{"formula": "CsFe3(SeO3)2F6", "sg": "P-3m1", "xc": "r2SCAN+U and HSE06", "electronic permittivity": 3.00, "ionic permittivity": 5.95, "refractive index": 1.73, "birefringence": 0.225, "reflectance below the gap": 0.072, "electronic polarisability [Å³ per formula unit]": 26.3}
{"formula": "Na2Co(HPO3)2", "sg": "P212121", "xc": "r2SCAN+U and HSE06", "largest shear thickness coupling k2 [%]": 0.2, "largest clamped film e31f [C/m²]": 0.07, "largest harvesting figure [GPa]": 0.06}
{"formula": "LiInRh4O8", "sg": "F-43m", "case": "electrons", "xc": "r2SCAN + spin-orbit coupling", "remark": "The undoped crystal's own electrons and holes change the coefficient by 10 μV/K or more up to 10¹⁸ per cm³ at 900 K, and the second set's often at heavier doping and lower temperature too. Those values hang on the gap, and on giving electrons and holes the same relaxation time. r2SCAN usually makes a gap too narrow. HSE06 gives these bands a gap of 2.36 eV", "Seebeck coefficient at 300 K (doping 1e+18 per cm³) [μV/K]": -506, "Seebeck coefficient at 300 K (doping 1e+19 per cm³) [μV/K]": -310, "Seebeck coefficient at 300 K (doping 1e+20 per cm³) [μV/K]": -134, "Seebeck coefficient at 300 K (doping 1e+21 per cm³) [μV/K]": -36}
{"formula": "ZnNiAl4O8", "sg": "R3m", "xc": "r2SCAN+U", "mean phonon frequency (Zn) [cm-1]": 205, "mean phonon frequency (Ni) [cm-1]": 224, "mean phonon frequency (Al) [cm-1]": 429, "mean phonon frequency (O) [cm-1]": 518}
{"formula": "Ca2CoF6", "sg": "P21/c", "xc": "r2SCAN+U", "mean phonon frequency (Ca) [cm-1]": 222, "mean phonon frequency (Co) [cm-1]": 227, "mean phonon frequency (F) [cm-1]": 272}
{"formula": "NaHgPO4", "sg": "Cmcm", "case": "electrons", "xc": "HSE06 + spin-orbit coupling", "Seebeck coefficient at 900 K (doping 1e+18 per cm³) [μV/K]": -531, "Seebeck coefficient at 900 K (doping 1e+19 per cm³) [μV/K]": -335, "Seebeck coefficient at 900 K (doping 1e+20 per cm³) [μV/K]": -153}
{"formula": "YScSe3", "sg": "R3", "xc": "r2SCAN+rVV10", "highest phonon frequency [cm-1]": 299, "highest longitudinal phonon frequency at gamma [cm-1]": 296, "mean phonon frequency [cm-1]": 151, "Debye temperature of the mean phonon frequency [K]": 290, "widest phonon gap [cm-1]": 0, "zero point energy [meV/atom]": 28.1}
{"formula": "SrI2", "sg": "Pnma", "case": "300 K", "xc": "r2SCAN+rVV10", "lattice thermal conductivity (a) [W/(m K)]": 0.86, "lattice thermal conductivity (b) [W/(m K)]": 1.0, "lattice thermal conductivity (c) [W/(m K)]": 1.1}
{"formula": "CaRh2O4", "sg": "Fd-3m", "case": "holes", "xc": "HSE06 + spin-orbit coupling", "highest power factor over relaxation time (300 K) [×10¹⁰ W/(m K² s)]": 16, "highest power factor over relaxation time (600 K) [×10¹⁰ W/(m K² s)]": 20, "highest power factor over relaxation time (900 K) [×10¹⁰ W/(m K² s)]": 23}
{"formula": "α-NbO(PO4)", "xc": "r²SCAN", "rms displacement at 298 K (Nb, c) [Å]": 0.060, "rms displacement at 298 K (Nb, perpendicular to c) [Å]": 0.059, "rms displacement at 298 K (P, c) [Å]": 0.074, "rms displacement at 298 K (P, perpendicular to c) [Å]": 0.060, "rms displacement at 298 K (O, c) [Å]": 0.092, "rms displacement at 298 K (O, perpendicular to c) [Å]": 0.094}
{"formula": "HfTi2S6", "sg": "P-31m", "case": "300 K", "xc": "r2SCAN+rVV10", "lattice thermal conductivity within one 100 nm grain (a) [W/(m K)]": 3.4, "lattice thermal conductivity within one 100 nm grain (b) [W/(m K)]": 3.4, "lattice thermal conductivity within one 100 nm grain (c) [W/(m K)]": 0.86}
{"formula": "Cu2ZrSb2O4Se2", "sg": "I4/mmm", "xc": "r²SCAN", "remark": "has imaginary modes; may be too low, without LO-TO splitting", "highest phonon frequency [cm-1]": 613}